Calculated properties

According to PBE0-D3(BJ)/SMD//B3LYP-D4, Si–N bond cleavage in the silicon nitride cluster model Si(NHSiH3)(NH2)2-NHSiH3 by HF with H3PO4 in aqueous solution (3 further explicit waters, etchant at 1 mol/L, its parts already together, associative path) (remark: this method missed its lab check) has a Gibbs energy of the reactant complex relative to the separated reactants (25 °C) of -16.4 kJ/mol, a Gibbs energy of the first transition state relative to the separated reactants (Si-F forms, 25 °C) of 5.4 kJ/mol, a Gibbs energy of the first intermediate relative to the separated reactants (adduct, 25 °C) of -77.7 kJ/mol, a Gibbs energy of the second transition state relative to the separated reactants (Si-O forms, 25 °C) of -35.0 kJ/mol, a Gibbs energy of the second intermediate relative to the separated reactants (adduct, 25 °C) of -54.5 kJ/mol and a Gibbs energy of the third transition state relative to the separated reactants (2 H transfers, 25 °C) of -49.0 kJ/mol.

According to rev-vdW-DF2, the reaction Ru(acac)2(CO)2(g) + AlH(CH3)2(g) → RuAl(s) + 2 CHCCCH(g) + 6 CO(g) + 17/2 H2(g) (acac: acetylacetonate) (remark: this method missed its lab check, putting depositions too far uphill) has an electronic reaction energy of 16.76 eV, a reaction free energy with each gas at 1 bar (200 °C) of 5.08 eV, a reaction free energy with each gas at 1 bar (300 °C) of 3.09 eV and a reaction free energy with each gas at 1 bar (400 °C) of 1.09 eV.

According to PBEsol on r2SCAN geometries, a Ca_Os center in intermetallic OsAl (space group Pm-3m, No. 221) (rich limits set by the pure elements or spontaneous vacancies, ignoring other compounds) (remark: not checked against measurements) has a solution energy (Os-rich, Ca from bulk Ca) of 2.16 eV and a solution energy (Al-rich, Ca from bulk Ca) of 1.46 eV.

According to PBEsol, the band of the antisymmetric Hf-N stretch of N bonded to two C and Hf (mixed with the rock of CH3 bonded to C; one mode per cell) at the reacting site after the step Si-H* + Hf(NEtMe)4 → Si-Hf(NEtMe)3* + HNEtMe on Si(111):H with one H on every atop site (1.2 nm² cell) (remark: not checked against measurements; the product may have lower forms; rough, from few k-points) has an infrared intensity (per cell, summed over both in-plane directions) of 21 km/mol.

According to HSE06 (relaxed in HSE06), O interstitial in amorphous Ga-Zn-O (Ga:Zn = 1:1) (at a site where it rests at charge 0 as a peroxide ion, with O bonded to Ga at 1.92 Å, Ga at 1.93 Å, and O bonded to Zn at 2.04 Å, Zn at 2.13 Å, Fermi level at the conduction band minimum, against ½O2) (remark: a learned potential made the glass; not checked against measurements, and a related check on crystals missed; one site in one model; may include the glass's own relaxation; a lower form of another sort isn't counted) has a formation energy (charge -1) of 0.20 eV.

According to PBEsol on r2SCAN geometries, a Bi_Rh center in elemental rhodium (Rh) (space group Fm-3m, No. 225) (remark: not checked against measurements) has a solution energy (against bulk Bi) of 0.96 eV.

According to HSE06, a host oxygen atom close to the HfO2/Si(001) interface (0.0 Å into the Si from interface 1, the upper (001) face of Si against HfO2, total charge +1, reaction: H in a bond of the channel → H on the interface's O) (remark: one path at one site in one model; an end point may not be fully relaxed; the path dips below its start; the products have a lower arrangement; not checked against measurements) has a reaction energy (final less initial state) of 0.90 eV.

According to optB86b-vdW on r2SCAN geometries, a Cu_Al center in niobium trialuminide (NbAl3) (space group I4/mmm, No. 139) (the lowest of the inequivalent sites) (remark: not checked against measurements) has a solution energy (against bulk Cu and bulk Al) of 0.56 eV.